| compound | space group | functional | result |
|---|---|---|---|
| C$_{10}$H$_{14}$Cl$_{2}$N$_{4}$OZn | No. 2 | r2SCAN+rVV10 | n-type DOS effective mass 9.5 m₀; effective density of states in the conduction band at room temperature 7.4e+20 per cm³; energy offset of the second conduction band from the first 0.01 eV; hole effective mass 19 m₀; density-of-states mass m$_{d}$* for holes 17 m₀; N$_{v}$ at room temperature 1.7e+21 per cm³ |
| Tl3Cr2PaSe6 | C2/m | r2SCAN+rVV10 | mean atoms-in-molecules (AIM) basin volume for Tl 29.6 Å^3; mean atoms-in-molecules (AIM) basin volume for Cr 11.8 Å^3; mean atoms-in-molecules (AIM) basin volume for Pa 20.1 Å^3; mean atoms-in-molecules (AIM) basin volume for Se 28.7 Å^3 |